Computed values

With our DFT code (r2SCAN), we obtain for the type-B NiSi2/Si interface at a doping concentration of 3 × 10²⁰ cm⁻³ a Schottky barrier to the conduction band of 0.683 eV, a depth of the Fermi level in the slab's own bands of 0.00 eV and a log10 of ρ_c for the p-type contact of -9.09 Ω cm².
With PBEsol interface lineup with HSE06 bulk band edges including spin-orbit coupling, we obtain for the La-first Y3Si5/Si interface with 1/3 Sn in plane 1 and a doping concentration of 2.5 × 10²⁰ cm⁻³ a Schottky barrier to the conduction band of 0.537 eV.
Calculations on Zr3Si5 on Si, 1/3 B in plane 2, doped to 3 × 10²⁰ cm⁻³ with our DFT code (r2SCAN) yield a Schottky barrier to the conduction band of 0.318 eV, a depth of the Fermi level in the slab's own bands of 0.00 eV and a log10 of ρ_c for the p-type contact of -8.62 Ω cm².
Calculations on CoSi2 on Si, type A, 1/3 B in plane 2, doped to 3 × 10²⁰ cm⁻³ with VASP (PBE) yield a Schottky barrier to the conduction band of 0.370 eV, a depth of the Fermi level in the slab's own bands of 0.00 eV and a log10 of ρ_c for the p-type contact of -8.95 Ω cm².